GGA-PBEsol run on LuLiF4 (space group P2/c) finished: shortest Lu nearest-neighbor distance = 2.234 Å
PET-OMat-S (machine-learned potential) run on In3PtPd (space group P2/m) finished: cell volume per atom = 21 Å³/atom
HSE06 run on BaTiIrGa (space group F-43m) finished: E_form = 0.1 eV/atom
B1WC run on AuCl3 (space group P2_1/c), at 1.5 GPa finished: calculated Eg (direct) = 2.424 eV